When V3C2Si (No. 194) is calculated with PET-MAD-S 1.6 (machine-learned potential) (remark: without LO-TO splitting), the highest zone-center phonon is 683 cm⁻¹.